Calculated properties

1. Co (cobalt), slab cut parallel to the (0001) plane, approximately 10 Å thick, with Rh on the outermost Co sites: hybrid DFT (HSE06) magnetic moment 1.38 μ_B/atom
2. HgIrCl6 (C2, #5), two-dimensional (2D) nanosheet, 1L: BEEF-vdW magnetic moment 0.12 μ_B/atom
3. (001)-oriented CaCoF4 surface (I41/a, #88), 10.9 Å thick layer: PBEsol+U magnetic moment 0.50 μ_B/atom
4. (111)-oriented Ti2Co6B surface (Fm-3m, #225), 4.2 Å thick layer: DFT (PBEsol) magnetic moment 0.52 μ_B/atom
5. CuNiV2O7 (Cc): r2SCAN+rVV10 magnetic moment 0.27 μ_B/atom
6. Mn2FeB2 (P4/mbm): DFT (r2SCAN) magnetic moment 1.21 μ_B/atom
7. Co4NiCu2 (R3m): WC magnetic moment 1.01 μ_B/atom
8. (110)-oriented MgMnAu2 surface (P4/mmm, #123), 4.5 Å thick layer: mBEEF magnetic moment 1.15 μ_B/atom